Computed values

r2SCAN gives CsKCoH3 [Pnnm] (remark: the magnetic order is undecided) a site magnetic moment (max.) of 1.16 Bohr magnetons, a Js of 0.09 T, an absolute value of the spin polarization at EF of 33 % and an E(lowest non-FM order) − E(FM) of 0.4 meV per magnetic atom.